Computed values

The etch step *GaF + HF(g) → *GaF-F + H (on 1 As) (HF splitting its H-F bond; once the site has reacted with 1 HF) on clean In0.5Ga0.5As(110) surface (1.46 nm² surface cell) was studied in r2SCAN+rVV10 (remark: the alloy is an ordered stand-in), where its product Ga-F bond length (new bond) equals 1.88 Å.